Relaxed structures from a DFT study of Os on Ag's site at the 1/2⟨110⟩ edge dislocation in Ag (Fm-3m)

They can include metastable forms and reference structures, such as a clean host or a free molecule. Learned potentials proposed many of the starting structures, and made any amorphous part.

The defect in the perfect supercell (Ag287Os), relaxed in PBEsol with the first 48 atoms held:
288
Lattice="22.9323 0 0 11.4661 21.0646 0 0 0 9.93" pbc="T T T"
Ag 5.733 7.022 0
Ag 8.6 7.022 0
Ag 11.466 7.022 0
Ag 14.333 7.022 0
Ag 10.033 2.341 0.828
Ag 18.633 9.362 0.828
Ag 21.499 9.362 0.828
Ag 24.366 9.362 0.828
Ag 21.499 16.384 0.828
Ag 8.6 4.681 1.655
Ag 11.466 4.681 1.655
Ag 20.066 11.703 1.655
Ag 22.932 11.703 1.655
Ag 10.033 0 2.483
Ag 7.166 7.022 2.483
Ag 10.033 7.022 2.483
Ag 12.899 7.022 2.483
Ag 21.499 14.043 2.483
Ag 17.199 9.362 3.31
Ag 20.066 9.362 3.31
Ag 22.932 9.362 3.31
Ag 25.799 9.362 3.31
Ag 10.033 4.681 4.138
Ag 21.499 11.703 4.138
Ag 5.733 7.022 4.965
Ag 8.6 7.022 4.965
Ag 11.466 7.022 4.965
Ag 14.333 7.022 4.965
Ag 10.033 2.341 5.793
Ag 18.633 9.362 5.793
Ag 21.499 9.362 5.793
Ag 24.366 9.362 5.793
Ag 21.499 16.384 5.793
Ag 8.6 4.681 6.62
Ag 11.466 4.681 6.62
Ag 20.066 11.703 6.62
Ag 22.932 11.703 6.62
Ag 10.033 0 7.448
Ag 7.166 7.022 7.448
Ag 10.033 7.022 7.448
Ag 12.899 7.022 7.448
Ag 21.499 14.043 7.448
Ag 17.199 9.362 8.275
Ag 20.066 9.362 8.275
Ag 22.932 9.362 8.275
Ag 25.799 9.362 8.275
Ag 10.033 4.681 9.103
Ag 21.499 11.703 9.103
Ag 5.728 -0.001 -0.001
Ag 8.598 0 0
Ag 11.468 -0.001 0
Ag 17.201 7.019 0
Ag 20.067 7.019 0.002
Ag 22.932 7.019 0.003
Ag 25.797 7.019 0
Ag 17.201 14.044 0
Ag 20.067 14.044 0
Ag 22.933 14.044 0
Ag 25.799 14.043 0.001
Ag 14.323 21.06 0
Ag 25.805 21.062 0.001
Ag 28.675 21.059 0.002
Ag 1.426 2.327 0.829
Ag 4.298 2.338 0.828
Ag 7.165 2.339 0.828
Ag 12.901 2.339 0.827
Ag 15.767 2.338 0.828
Ag 18.64 2.326 0.829
Ag 21.499 2.33 0.832
Ag 7.166 9.364 0.826
Ag 10.033 9.366 0.826
Ag 12.899 9.364 0.826
Ag 15.768 9.36 0.827
Ag 27.231 9.36 0.828
Ag 10.034 16.416 0.8
Ag 12.909 16.379 0.828
Ag 15.766 16.386 0.826
Ag 18.631 16.386 0.827
Ag 24.369 16.385 0.829
Ag 27.235 16.384 0.827
Ag 30.091 16.377 0.831
Ag 11.449 18.724 1.628
Ag 31.554 18.723 1.628
Ag 2.866 4.679 1.655
Ag 5.732 4.68 1.655
Ag 14.333 4.679 1.656
Ag 17.2 4.677 1.656
Ag 20.067 4.675 1.659
Ag 22.932 4.675 1.659
Ag 8.6 11.708 1.652
Ag 11.466 11.707 1.652
Ag 14.335 11.702 1.652
Ag 17.2 11.704 1.655
Ag 25.799 11.704 1.655
Ag 28.665 11.702 1.653
Ag 14.321 18.723 1.652
Ag 17.193 18.725 1.655
Ag 20.064 18.725 1.655
Ag 22.935 18.724 1.655
Ag 25.805 18.723 1.656
Ag 28.677 18.72 1.653
Ag 4.294 -0.001 2.481
Ag 7.164 0 2.481
Ag 12.902 -0.001 2.482
Ag 21.499 0.005 2.501
Ag 4.3 7.021 2.484
Ag 15.766 7.02 2.483
Ag 18.634 7.019 2.484
Ag 21.499 7.019 2.484
Ag 24.366 7.02 2.484
Ag 12.901 14.044 2.479
Ag 15.766 14.046 2.482
Ag 18.633 14.045 2.483
Ag 24.366 14.044 2.483
Ag 27.233 14.045 2.482
Ag 30.098 14.042 2.48
Ag 10.033 14.057 2.47
Ag 12.891 21.059 2.484
Ag 27.238 21.061 2.483
Ag 30.107 21.058 2.485
Ag 2.865 2.339 3.309
Ag 5.731 2.34 3.311
Ag 8.599 2.341 3.31
Ag 11.467 2.34 3.31
Ag 14.335 2.339 3.311
Ag 17.201 2.337 3.31
Ag 20.065 2.338 3.317
Ag 22.932 2.337 3.318
Ag 5.733 9.363 3.31
Ag 8.599 9.364 3.308
Ag 11.466 9.364 3.309
Ag 14.332 9.363 3.31
Ag 11.465 16.389 3.296
Ag 14.329 16.388 3.311
Ag 17.197 16.385 3.31
Ag 20.065 16.384 3.311
Ag 22.934 16.384 3.311
Ag 25.802 16.384 3.313
Ag 28.669 16.385 3.312
Ag 31.534 16.388 3.298
Ag 4.298 4.68 4.138
Ag 7.166 4.682 4.138
Ag 12.9 4.681 4.138
Ag 15.767 4.679 4.139
Ag 18.633 4.679 4.14
Ag 21.499 4.678 4.143
Ag 24.364 4.68 4.139
Ag 7.168 11.704 4.136
Ag 10.033 11.706 4.133
Ag 12.899 11.705 4.135
Ag 15.765 11.705 4.137
Ag 18.632 11.703 4.138
Ag 24.366 11.702 4.137
Ag 27.234 11.704 4.137
Ag 12.885 18.724 4.139
Ag 15.759 18.725 4.137
Ag 18.63 18.725 4.138
Ag 21.499 18.724 4.138
Ag 24.368 18.724 4.138
Ag 27.24 18.723 4.139
Ag 30.113 18.724 4.138
Ag 32.965 18.724 4.138
Ag 2.863 -0.001 4.964
Ag 5.73 0 4.963
Ag 8.598 0 4.965
Ag 11.467 -0.001 4.965
Ag 14.335 -0.001 4.965
Ag 17.2 7.021 4.965
Ag 20.066 7.02 4.967
Ag 22.933 7.02 4.967
Ag 25.799 7.021 4.965
Ag 8.6 14.047 4.958
Ag 11.467 14.046 4.958
Ag 14.331 14.047 4.966
Ag 17.197 14.045 4.965
Ag 20.065 14.044 4.966
Ag 22.933 14.044 4.965
Ag 25.8 14.044 4.965
Ag 28.668 14.045 4.966
Ag 11.464 21.06 4.978
Ag 28.669 21.061 4.965
Ag 31.533 21.06 4.98
Ag 1.434 2.342 5.796
Ag 4.299 2.34 5.793
Ag 7.166 2.34 5.793
Ag 12.899 2.34 5.793
Ag 15.766 2.338 5.794
Ag 18.631 2.34 5.797
Ag 21.499 2.327 5.806
Ag 7.166 9.364 5.792
Ag 10.033 9.365 5.792
Ag 12.899 9.365 5.791
Ag 15.766 9.364 5.792
Ag 27.232 9.363 5.792
Ag 10.033 16.379 5.775
Ag 12.891 16.39 5.791
Ag 15.76 16.387 5.793
Ag 18.63 16.385 5.794
Ag 24.368 16.384 5.795
Ag 27.238 16.385 5.795
Ag 30.107 16.389 5.792
Ag 2.868 4.682 6.622
Ag 5.733 4.68 6.62
Ag 14.332 4.68 6.62
Ag 17.197 4.682 6.623
Ag 20.066 4.677 6.623
Ag 22.932 4.676 6.624
Ag 8.601 11.709 6.616
Ag 11.465 11.709 6.617
Ag 14.332 11.707 6.619
Ag 17.199 11.705 6.62
Ag 25.8 11.704 6.62
Ag 28.666 11.705 6.62
Ag 11.444 18.726 6.648
Ag 14.321 18.728 6.623
Ag 17.193 18.725 6.62
Ag 20.064 18.725 6.621
Ag 22.934 18.724 6.621
Ag 25.805 18.724 6.621
Ag 28.677 18.726 6.624
Ag 31.549 18.725 6.648
Ag 1.44 0.007 7.445
Ag 4.297 0 7.449
Ag 7.164 -0.001 7.447
Ag 12.901 -0.001 7.449
Ag 15.767 -0.002 7.45
Ag 18.623 0.005 7.448
Ag 4.301 7.025 7.447
Ag 15.764 7.025 7.448
Ag 18.633 7.02 7.449
Ag 21.499 7.018 7.45
Ag 24.366 7.02 7.449
Ag 15.765 14.046 7.447
Ag 18.631 14.045 7.448
Ag 24.367 14.045 7.448
Ag 27.235 14.046 7.448
Ag 10.033 14.054 7.444
Ag 12.892 14.058 7.447
Ag 30.106 14.057 7.447
Ag 32.965 21.033 7.476
Ag 2.866 2.341 8.279
Ag 5.733 2.341 8.275
Ag 8.598 2.34 8.276
Ag 11.465 2.34 8.276
Ag 14.332 2.34 8.275
Ag 17.199 2.34 8.279
Ag 20.067 2.33 8.279
Ag 22.93 2.328 8.28
Ag 5.735 9.365 8.275
Ag 8.6 9.365 8.273
Ag 11.466 9.365 8.273
Ag 14.331 9.366 8.275
Ag 11.446 16.415 8.278
Ag 14.323 16.389 8.274
Ag 17.193 16.387 8.275
Ag 20.064 16.385 8.276
Ag 22.934 16.384 8.276
Ag 25.804 16.385 8.277
Ag 28.675 16.388 8.277
Ag 31.549 16.415 8.279
Ag 4.3 4.682 9.103
Ag 7.167 4.682 9.103
Ag 12.899 4.681 9.103
Ag 15.765 4.681 9.105
Ag 18.635 4.674 9.106
Ag 21.5 4.676 9.107
Ag 24.363 4.675 9.105
Ag 7.169 11.709 9.101
Ag 10.032 11.708 9.099
Ag 12.897 11.71 9.1
Ag 15.767 11.704 9.101
Ag 18.633 11.702 9.102
Ag 24.365 11.702 9.103
Ag 27.232 11.702 9.102
Ag 12.863 18.724 9.102
Ag 15.75 18.725 9.102
Ag 18.627 18.725 9.103
Ag 21.499 18.724 9.103
Ag 24.371 18.724 9.103
Ag 27.248 18.724 9.104
Ag 30.136 18.724 9.104
Os 32.965 18.724 9.103
Ag 14.334 14.044 9.926
Ag 28.666 14.043 9.927
Ag 8.602 14.056 9.925
Ag 11.465 14.054 9.927
Ag 11.449 21.033 9.927
Ag 31.553 21.034 9.928
